Simulation summary

## Zr₂Sn₂SSe₇, 2D slab, uniaxial strain of +2.4% in the sheet plane, transverse to the shortest primitive vector
PBEsol results
DOS within ~0.2 eV of EF: 0.183 states/eV per atom
strain energy: 3.019 meV atom⁻¹
in-plane uniaxial stress (+ tensile, − compressive): 1.109 N/m

## B2 MgSc [Pm-3m]
optB88-vdW results
DOS within ~0.2 eV of EF: 1.255 states/eV per atom
Fermi-surface average of vF: 2.968 10⁵ m/s

## ZnGeSn2N4 [I-4], -2.4% biaxial strain in the (001) plane
PBE results
DOS within ~0.2 eV of EF: 0.215 states/eV per atom

## TaNb₄N₅ [Cm]
PBEsol results
DOS within ~0.2 eV of EF: 0.109 states/eV per atom

## Ca2LiGe [F-43m]
PBEsol results
DOS within ~0.2 eV of EF: 0.633 states/eV per atom

## LiMg2Hg [Fm-3m]
PBE results
DOS within ~0.2 eV of EF: 0.258 states/eV per atom
Fermi-surface average of vF: 11.18 10⁵ m/s

## MoNbSe₄ [Cmmm], in the MoVSe₄ lattice
PBE results
DOS within ~0.2 eV of EF: 0.698 states/eV per atom

## CoPdPt [P3m1]
r2SCAN results
DOS within ~0.2 eV of EF: 0.920 states/eV per atom
Fermi-surface average of vF: 4.071 10⁵ m/s
spin polarization near EF: -65.52 %
maximum atom-resolved spin moment: 2.191 Bohr magnetons

## ZrTa2Fe [P4/mmm]
LDA results
DOS within ~0.2 eV of EF: 0.970 states/eV per atom
Fermi-surface average of vF: 3.311 10⁵ m/s
spin polarization near EF: 3.45 %
maximum atom-resolved spin moment: 0.586 Bohr magnetons

## PtNi₃Si₄ [Pm], biaxial ε∥ = +2.4%, (010) plane
r2SCAN results
DOS within ~0.2 eV of EF: 0.295 states/eV per atom

## cubic perovskite lead metagermanate
MS2 results
remark: doubtful
DOS within ~0.2 eV of EF: 0.025 states/eV per atom

## WReS₃Te [P3m1]
r2SCAN+rVV10 results
DOS within ~0.2 eV of EF: 0.340 states/eV per atom

## Si2CGe [Pmm2], +4.5% shear strain between [100] and [001]
PBE results
DOS within ~0.2 eV of EF: 0.142 states/eV per atom
strain energy: 9.679 meV atom⁻¹
shear stress σs: 4.294 GPa

## AgIn [C2/m], (001) in-plane biaxial strain of +3%, no out-of-plane cell relaxation
r2SCAN results
DOS within ~0.2 eV of EF: 0.313 states/eV per atom
Fermi-surface average of vF: 12.21 10⁵ m/s
strain energy: 14.77 meV atom⁻¹
average in-plane normal stress (+ tensile, − compressive): 3.376 GPa

## AuNiIn8 [C222]
PBEsol results
remark: doubtful: the k-mesh, or the interpolation on it, may be too coarse
DOS within ~0.2 eV of EF: 0.447 states/eV per atom

## TiSnTaS₆, 2D slab
PBEsol results
DOS within ~0.2 eV of EF: 0.195 states/eV per atom

## TiHfSi₄ [F222], in the TiTaSi₄ lattice
r2SCAN results
DOS within ~0.2 eV of EF: 0.308 states/eV per atom

## PbSi₄C₃Ge₂ [R3m]
r2SCAN+rVV10 results
DOS within ~0.2 eV of EF: 0.141 states/eV per atom

## Co₂NiSn [Fm-3m]
LDA results
DOS within ~0.2 eV of EF: 1.531 states/eV per atom
Fermi-surface average of vF: 1.957 10⁵ m/s
spin polarization near EF: -59.24 %
maximum atom-resolved spin moment: 0.824 Bohr magnetons

## Ca₂FeTaO₆ [P4/mmm]
WC results
DOS within ~0.2 eV of EF: 0.278 states/eV per atom
spin polarization near EF: -50.61 %

## Hf₃IrSi₄ [Pm], in the Ti₃IrSi₄ lattice
r2SCAN+rVV10 results
DOS within ~0.2 eV of EF: 0.330 states/eV per atom

## KCu₃MnS₄ [P-43m]
revPBE results
DOS within ~0.2 eV of EF: 0.630 states/eV per atom
spin polarization near EF: 99.96 %
maximum atom-resolved spin moment: 2.891 Bohr magnetons

## BaEuTi₂O₆ [P4/mmm]
revTPSS results
remark: doubtful
DOS within ~0.2 eV of EF: 0.649 states/eV per atom
spin polarization near EF: 72.53 %

## B2 cobalt aluminide
RPBE results
DOS within ~0.2 eV of EF: 0.463 states/eV per atom
Fermi-surface average of vF: 2.998 10⁵ m/s

## Ti₂Sn₂MoSe₁₀, 2D slab
r2SCAN results
DOS within ~0.2 eV of EF: 0.428 states/eV per atom

## Hf₂CB [R-3m]
PBEsol results
DOS within ~0.2 eV of EF: 0.382 states/eV per atom
Fermi-surface average of vF: 5.991 10⁵ m/s

## Hf₂ZrSe₄Te₂ [C2/m], (100) in-plane biaxial strain of +3.6%, no out-of-plane cell relaxation
PBEsol results
DOS within ~0.2 eV of EF: 0.120 states/eV per atom

## Sc6NiTe2 [P-62m]
LDA results
DOS within ~0.2 eV of EF: 1.311 states/eV per atom

## SnTe2 [P-3m1], on the lattice of PtTe2
LDA results
DOS within ~0.2 eV of EF: 0.407 states/eV per atom
Fermi-surface average of vF: 11.72 10⁵ m/s

## RuNiBi₂ [P-3m1], biaxial ε∥ = +0.8%, (0001) plane
PBE results
DOS within ~0.2 eV of EF: 0.737 states/eV per atom
strain energy: 1.172 meV atom⁻¹
average in-plane normal stress (+ tensile, − compressive): 1.174 GPa

## PbGeBiAs [R3m], +0.75% biaxial strain in the (10-10) plane
r2SCAN results
DOS within ~0.2 eV of EF: 0.335 states/eV per atom
Fermi-surface average of vF: 10.30 10⁵ m/s

## Ba₂TiTaO₆ [P4/mmm], (110) in-plane biaxial strain of -3%, no out-of-plane cell relaxation
r2SCAN results
DOS within ~0.2 eV of EF: 0.203 states/eV per atom